Simulation summary

- tetragonal Li₄InI₅ in No. 87: r2SCAN+rVV10 net spin moment 0.00 μB/atom
- monoclinic Pb(SCN)Cl in No. 12: DFT-r2SCAN net spin moment 0.00 μB/atom
- hexagonal TiS (titanium monosulfide) in No. 187: r2SCAN+rVV10 net spin moment 0.00 μB/atom
- orthorhombic KBaIr₄Sb₄ in No. 65: r2SCAN+rVV10 net spin moment 0.00 μB/atom
- NaTbW2O8 in P1: DFT-r2SCAN (remark: 4f moments left out) net spin moment 0.00 μB/atom
- monoclinic Sb₂BrClF₄ in No. 6: r2SCAN+rVV10 net spin moment 0.00 μB/atom
- orthorhombic KPt₂B₂ in No. 63: DFT-r2SCAN net spin moment 0.00 μB/atom
- hexagonal LaSi₂ (lanthanum disilicide) in No. 191: DFT-r2SCAN net spin moment 0.00 μB/atom